[r2SCAN] AlTa2C in P6_3/mmc, B at a vacancy trap on the C sublattice, B next to 6 Ta, including the vacancy's formation, B taken from α-rhombohedral B, removed C referred to the pure element (remark: not checked against measurements): heat of solution without zero-point correction = 0.12 eV
[r2SCAN+rVV10 on rescaled r2SCAN geometries] TiRu in Pm-3m, C at a vacancy trap on the Ti sublattice, C next to 4 Ru and 1 Ti, including the vacancy's formation, C taken from diamond, removed Ti referred to the pure element (remark: not checked against measurements): heat of solution without zero-point correction = 5.01 eV